formula  space group  theory  density of states within about 0.2 eV of the Fermi level [states/eV per atom]
LaB5P  P4mm, No. 99  PBE  0.289